compound  system  functional  remark  result
hexagonal ZnO (P63mc) with Ce substituting for 2.78% of the Zn atoms (1.2×10²¹ cm⁻³)  periodic array of neutral dopants, at the undoped r2SCAN lattice, site symmetry m, no spin-orbit coupling  r2SCAN  the same calculation in HSE06 missed its lab check; another form is close in energy, and other methods may prefer it  calculated carrier-induced bandgap shift at matched electron density (undoped host, uniform neutralising background) -0.025 eV; optical bandgap increase of the undoped host with as many excess electrons in a homogeneous neutralizing background 1.335 eV; m*_opt (undoped host + jellium, same electron concentration) 0.469 m0; bare plasma frequency ωp of the dopant-free host with equally many electrons in jellium 1.86 eV
F-43m phase of BP with Ge-for-B substitution at 6.25% of the B positions (doping level 2.7×10²¹ cm⁻³)  periodic array of neutral dopants, at the undoped r2SCAN lattice, no spin-orbit coupling  r2SCAN  the same calculation in HSE06 missed its lab check  calculated carrier-induced bandgap shift at matched electron density (undoped host, uniform neutralising background) -0.020 eV; m*_opt (undoped host + jellium, same electron concentration) 0.443 m0; bare plasma frequency ωp of the dopant-free host with equally many electrons in jellium 2.89 eV
2H-MoS2 (P63/mmc) with Ta on 3.12% of the Mo sites (5.8×10²⁰ cm⁻³)  bulk layered crystal, periodic array of neutral dopants, at the undoped r2SCAN+rVV10 lattice, no spin-orbit coupling  TASK on r2SCAN+rVV10 geometries  the same calculation in HSE06 missed its lab check; the band edge that is followed isn't the host's outermost in this method  calculated band gap change of the undoped host at the same hole concentration in a jellium background 0.005 eV
F-43m SiGe host with zinc incorporated at 1.56% of the silicon lattice positions (3.7×10²⁰ cm⁻³)  ordered alloy, periodic array of neutral dopants, at the undoped r2SCAN lattice, no spin-orbit coupling  LAK on r2SCAN geometries  the same calculation in HSE06 missed its lab check  calculated band gap change of the undoped host at the same hole concentration in a jellium background 0.015 eV; conductivity effective mass of the undoped host with an equal hole concentration in jellium 0.335 m0; unscreened plasmon energy of the undoped host at matched hole density in a homogeneous neutralizing background 1.74 eV